Calculated properties

At the DFT (LDA) level, Ni1 Ti2 V2 Zn1 in I$\bar{4}$m2, no. 119 (remark: doubtful: it includes the strain energy of another functional's geometry) shows an energy of mixing ΔE$_{mix}$ (reference states: Ti$_{4}$NiZn and V$_{4}$NiZn, both in space group P4/mmm) of 85.77 meV per atom. According to HSEsol, Ni1 Ti1 V3 Zn1 in I4/mmm, no. 139 (remark: doubtful: the cell and its end members may not have kept one structure) has an energy of mixing ΔE$_{mix}$ (reference states: Ti$_{4}$NiZn and V$_{4}$NiZn, both in space group P4/mmm) of 62.31 meV per atom.